[r²SCAN+rVV10] glassy Sb45Te55 (remark: a learned potential made the glass): dens. = 5.880 g/cm3, elastic modulus = 21.0 GPa, ⟨CN⟩ = 2.67, mean nearest-neighbour bond distance = 2.897 Å, energy of formation ΔE_f = 0.0108 eV atom⁻¹